orthorhombic Ge2SeS (Pmc2_1) by r²SCAN+D4 → V/N 22.6 Å³ per atom